Calculated properties

Task: estimate the r²SCAN + SOC result for monoclinic Ga₂LiNaSi₄O₁₂ (C2, #5).
Answer: valence spin splitting 2 meV and conduction spin splitting 0.00 meV